| Compound | Case | Method | Remark | Total adsorption energy of both molecules before reaction, negative if bound [eV] | ΔE (separated reactants → separated products) [eV] | Reaction energy before product desorption, relative to the separated reactants [eV] | Energy to desorb both gaseous products [eV] |
|---|---|---|---|---|---|---|---|
| amorphous SiO2 with 4.1 OH per nm² | etch step (*O)SiF3 + HF(g) + H2O(g) → *OH + H2O(g) + SiF4(g) (HF breaking the last Si-O back bond, with H2O as the proton's relay; once the site has reacted with 2 HF), at a site where one Si atom starts bonded to F at 1.57, F at 1.57, F at 1.57, O at 1.59 Å, 1.45 nm² cell | ωB97M-V//r2SCAN+rVV10 with a CCSD(T) cluster correction | not checked against measurements; one patch of a glass that a learned potential made; one site of one small amorphous model; the surface is metastable, as it has a lower form | -1.30 | -0.03 | -0.94 | 0.91 |
| Si(111), with one H on each top Si atom | etch step (*Si)GeH2Cl + HF(g) + H2O(g) → *SiH + GeH2ClF(g) + H2O(g) (HF breaking the last Ge-Si back bond, with H2O as the proton's relay), 1.15 nm² cell | ωB97M-V//r2SCAN+rVV10 | not checked against measurements | -0.74 | -0.02 | -0.57 | 0.55 |